WC predicts that tetragonal Zr4Mg5 [I4/mmm] (remark: doubtful: it includes the strain energy of another functional's geometry) has an energy of formation of 0.02 eV per atom.